Simulation summary

Cs$_2$Cu$_2$AuBr$_6$ (space group C2/m) by r²SCAN+rVV10 => ε′(633 nm) 3.8, imaginary part of the dielectric function at 633 nm 1.6
NiAs-type nickel antimonide by r²SCAN => absolute value of eQV_zz/h at the antimony nucleus 116 MHz, highest nuclear quadrupole resonance frequency of antimony 34.9 MHz
Bi2IrSc5 (space group No. 62) by r²SCAN => total DOS at the Fermi energy calculated with SOC 0.64 per eV per atom
KHgPdF$_6$ (space group C2) by HSE => theoretical band-gap energy 3.07 eV
Ce$_2$O$_2$(CN$_2$) (space group P6$_3$/mmc) by HSE => theoretical minimum direct band gap 3.25 eV
AcAg$_2$ (space group P6/mmm) by r²SCAN => density of electronic states at ε$_F$ 0.54 per eV per atom
Ag$_3$AmF$_8$ (space group C2/m) by r²SCAN => atomic volume 14.6 A^3/atom
LuCuIn (space group P$\bar{6}$2m) by r²SCAN => lightness in the CIE L*a*b* color space 79, a* (CIELAB colour) 0.00, yellowness (b*) 4, chroma (C*$_{ab}$) 4